Calculated properties

3C-silicon carbide in #216, calculated under the RTA at a temperature of 300 K
functional: r²SCAN + Boltzmann transport (3- and 4-phonon and isotope scattering)
phonon frequency (below which 10% of the heat is carried): 1.4 THz
phonon frequency (below which 50% of the heat is carried): 5.4 THz
phonon frequency (below which 90% of the heat is carried): 11 THz

HF-mediated Ga–O bond scission in the Ga₂O₃ model cluster Ga(OH)F(H₂O)-OGa(OH)₂(H₂O) in water, 3 added explicit waters, c(etchant) = 1 mol/L, via initial addition of the new group to the metal
functional: LC-ωPBE-D3(BJ)/SMD//B3LYP-D4
remark: this method missed its lab check; the change with temperature is unreliable; the metal has fewer neighbors than in many solids, so may react far more easily than its film; the metal may hold too few waters; ωB97M-V's barriers on metals are below measured ones; forms with a further bridge, which can be much lower, were left out
log10 of the Eyring rate per bond in s⁻¹ (80 °C, 1 mol/L of etchant): 7.2

the gas-phase dissociative ionization e⁻ + GeO(OH) → Ge(OH)⁺ + O + 2 e⁻
functional: B2GP-PLYP-D3(BJ)//ωB97X-D3(BJ)
remark: not checked against measurements
thermochemical threshold energy at 0 K: 10.75 eV

gaseous Al2(C4H10NO)2(Me)4 in the saturated vapor over solid Al2(C4H10NO)2(Me)4 (C4H10NO has SMILES CNCCC[O-]), molecular crystal, space group P21/c, 2 formula units per primitive cell
functional: r²SCAN-D4//rev-vdW-DF2
remark: the same calculation in rev-vdW-DF2 missed its lab check on differences between like compounds; melting and decomposition are ignored; this method overstates metal-organics' vapor pressures, on average over tenfold
mole fraction (at the temperature where the vapor pressure is 1 Torr): 0.59

rhombohedral lanthanum aluminate in #167, Sn_La center
functional: DD-RSH-CAM
distance from the Sn atom to its nearest neighbour, O (charge +1): 2.10 Å
displacement of the Sn atom from the lattice site (charge +1): 0.58 Å
distance from the Sn atom to its nearest neighbour, O (charge -1): 2.56 Å
displacement of the Sn atom from the lattice site (charge -1): 0.03 Å

clean amorphous InGaZnO₄, F atom (bonded to Mo, and to Zn of the surface) of intact adsorbed MoF6, areal coverage of 0.86 per square nanometer
functional: r²SCAN ΔSCF on r²SCAN+rVV10 geometries
remark: not checked against measurements; one small patch, and a learned potential made the glass; partly dissociated, with a bond stretched by over 18%; a bond of the surface opens
core-level F 1s binding-energy shift (relative to F bonded to Mo in gaseous MoF6): -2.26 eV
initial-state part of the F 1s shift (relative to F bonded to Mo in gaseous MoF6): -1.12 eV
final-state (screening) part of the F 1s shift (relative to F bonded to Mo in gaseous MoF6): -1.14 eV

amorphous In-Zn-O (In:Zn = 1:3) containing one interstitial O₂ molecule, void-adjacent site where it sits as triplet O₂ in charge state 0, neither O bonded to a metal, EF at the CBM, relative to O₂ gas
functional: HSE06 (relaxed in HSE06)
remark: a learned potential made the glass; not checked against measurements, and a related check on crystals missed; without dispersion; one site in one model
formation energy (charge 0): 1.36 eV
formation energy (charge -1): 1.06 eV
formation energy (charge -2): 0.66 eV

tetragonal NbAl₃ (niobium trialuminide) in #139, bound O–vacancy pair, with the vacancy on the Al site,, minimum-energy site among the crystallographically distinct Al positions
functional: RPBE on rescaled r²SCAN geometries
remark: not checked against measurements; includes the vacancy's move to another kind of site
log10 of the vacancies per host atom needed to trap half of the O (100 °C): -8.5
log10 of the vacancies per host atom needed to trap half of the O (400 °C): -5.1
log10 of the vacancies per host atom needed to trap half of the O (800 °C): -3.5

NiSi in Pnma, free-standing 0.56 nm thick (001) film, 8 atomic layers, both faces Si-terminated and cut 0.59 Å above the next Ni layer
functional: RPBE on rescaled r²SCAN geometries
remark: this method missed its lab check on elements' work functions
work function: 4.22 eV

Mg substituting for Ru at the Σ5 (310)[001] symmetric tilt grain boundary in CsCl-type RuAl, 3.55 solute atoms per nm²
functional: PBEsol + Landauer transport
remark: the same calculation in r2SCAN missed its lab check on pure metals' clean boundaries; may not be converged
specific resistance added to the clean boundary's: -0.21 fΩ m²
specific resistance: 2.04 fΩ m²
mean electron reflection probability: 72.8 %
Landauer conductance per area: 0.3575 ×10¹⁵ S/m²

amorphous In-Ga-Zn-O (In:Ga:Zn = 1:1:2), O atom (bonded to 2 In and 1 Ga at 1.85 to 2.22 Å), defect-free quenched configuration #5
functional: LAK on r²SCAN geometries
remark: such values missed their lab check; a learned potential made the glass
quadrupole coupling C_Q of ¹⁷O: 5.27 MHz

β-Ga2O3 in C2/m, N on O's site next to a vacancy of Ga, in its lowest form at each charge
functional: r²SCAN
remark: not checked against measurements
relaxation volume (charge +3, Fermi level at the valence band top): -1.2 Å³
relaxation volume (charge +3, Fermi level at the conduction band bottom): 20.4 Å³

the gas-phase dissociative electron attachment e⁻ + CH2OH → CH2⁻ + OH, parent molecule: hydroxymethyl radical
functional: CCSD(T)//ωB97X-D3(BJ)
remark: not checked against measurements
thermochemical threshold energy at 0 K: 3.85 eV

the second intermediate in the aqueous cleavage of the Si-O bond of Si(OSiH3)3-OH (a cluster model of SiO2) by two HF, 3 further explicit waters, etchant at 1 mol/L, its parts already together, associative path; at this point: adduct
functional: ωB97M-V/SMD//B3LYP-D4
Si-O Wiberg bond order (bond to the leaving group): 0.42
intrinsic atomic orbital charge on the central Si: 1.91 e
intrinsic atomic orbital charge on the leaving O: -0.70 e
Si-F Wiberg bond order (new bond): 0.48

amorphous SiO₂ with 4.1 Si-CH₃ groups/nm², C atom (in a molecule with no bond to the surface; bonded to 3 H and O; one of 3 alike) of intact adsorbed SiPh(OMe)3, areal coverage of 0.69 per square nanometer
functional: r²SCAN ΔSCF on r²SCAN+rVV10 geometries
remark: not checked against measurements; one small patch, and a learned potential made the glass
core-level C 1s binding-energy shift (relative to C bonded to 3 H and O in gaseous SiPh(OMe)3): -0.62 eV
initial-state part of the C 1s shift (relative to C bonded to 3 H and O in gaseous SiPh(OMe)3): -0.02 eV
final-state (screening) part of the C 1s shift (relative to C bonded to 3 H and O in gaseous SiPh(OMe)3): -0.60 eV

amorphous HfO₂ with 6.7×10¹⁴ OH/cm², reaction [C4H10O3P]H* + Hf(OtBu)4 → [C4H10O3P]Hf(OtBu)3* + tBuOH (Hf(OtBu)4 = tetrakis(tert-butoxo)hafnium) at a full inhibitor layer of butylphosphonic acid (bound by BuPO3H2 + OH* → PC4H10O3* + H2O; 3.3 per nm²), 1.19 nm² supercell, gas pressure 10 Pa
functional: transition-state theory on optB88-vdW//r²SCAN+rVV10
remark: not checked against measurements; crowded by its periodic images; one patch of a glass that a learned potential made; with estimated vibrations
log10 of the net rate per site in s⁻¹, ignoring competing reactions (150 °C): -7.9
log10 of the net rate per site in s⁻¹, ignoring competing reactions (250 °C): -7.7
log10 of the net rate per site in s⁻¹, ignoring competing reactions (350 °C): -7.5

amorphous In-Ga-Zn-O (In:Ga:Zn = 10:1:1), In atom (neighbours O at 2.05, 2.09 and 2.09 Å; H at 1.85 and 2.01 Å; nearest metal In at 3.36 Å; 1.66 Å from the defect) at an O vacancy holding two H (charge 0; as two H on metals; the missing O was bonded to 3 In; nearest metals In at 1.7 Å, In at 2.3 Å, In at 2.3 Å, In at 3.1 Å and In at 3.6 Å)
functional: HSE06 on r²SCAN geometries
remark: such values missed their lab check, which had only other elements; a learned potential made the glass; the sign means little, as η is near 1
quadrupole coupling C_Q of ¹¹⁵In: -131 MHz
field-gradient asymmetry η: 0.90

gas-phase reaction SiMe3(NEt2) + HF → SiMe2F(NEt2) + CH4
functional: PBE0-D3(BJ)
remark: not checked against measurements; the barrier from the reactants' complex may be much higher
activation enthalpy at 298 K (one step, from separated reactants): 124.9 kJ/mol
activation entropy at 298 K and 1 bar (one step, from separated reactants): -161 J/(mol K)

free pair of neutral hydrogen and neon atoms, most stable electronic state found, E = 0 for the dissociated atoms
functional: scalar-relativistic r²SCAN
remark: not checked against measurements
interaction energy (0.25 Å apart): 168.3 eV
interaction energy (0.3 Å apart): 109.5 eV
interaction energy (0.35 Å apart): 73.18 eV
interaction energy (0.4 Å apart): 50.09 eV
interaction energy (0.45 Å apart): 35.07 eV
interaction energy (0.5 Å apart): 25.14 eV

tetragonal Mo₅Si₃ (pentamolybdenum trisilicide) in #140, random distribution of Mo on the Si sublattice, 6.2 defects per 100 lattice sites, i.e. 17% of the Si sublattice, static lattice, directionally averaged
functional: r²SCAN + Kubo-Greenwood on PBEsol geometries
remark: not checked against measurements; may be somewhat high, as the method gives the perfect crystal a resistivity too
residual resistivity: 123 μΩ cm
residual resistivity per defect concentration: 20 μΩ cm per % of sites

an isolated pair of neutral Co and Cd atoms, lowest electronic state found, head-on collision, by centre-of-mass energy
functional: scalar-relativistic CCSD(T)
remark: not checked against measurements
distance of closest approach (at 1 eV): 2.153 Å
distance of closest approach (at 3 eV): 1.916 Å
distance of closest approach (at 10 eV): 1.639 Å
distance of closest approach (at 100 eV): 1.090 Å
distance of closest approach (at 300 eV): 0.838 Å

C54 TiSi2 in Fddd, Zn on Ti's site next to a vacancy of Ti, in the lowest form on its migration path
functional: RPBE
remark: not checked against measurements
lowest principal value of the elastic dipole (positive if it expands the crystal): -6.0 eV
middle principal value of the elastic dipole (positive if it expands the crystal): 0.5 eV
highest principal value of the elastic dipole (positive if it expands the crystal): 2.7 eV

gaseous HfF4(C2H4), name: (ethylene)tetrafluorohafnium
functional: ωB97M-V without VV10//ωB97X-D3(BJ)
remark: not checked against measurements
mean static electronic polarizability: 8.99 Å³

free pair of neutral aluminum and rhenium atoms, lowest electronic state found, positive when Re carries the partial positive charge
functional: scalar-relativistic r²SCAN
dipole moment (1.2 Å apart): 2.03 D
dipole moment (1.3 Å apart): 1.97 D
dipole moment (1.4 Å apart): -0.56 D
dipole moment (1.5 Å apart): -0.07 D
dipole moment (1.6 Å apart): 0.22 D
dipole moment (1.8 Å apart): 0.49 D